Computed values

## orthorhombic Ta3Pd (Cmmm)
LDA results
N(E) within ~0.2 eV of EF: 0.949 states/eV per atom
Fermi velocity averaged over the Fermi surface: 4.060 10⁵ m/s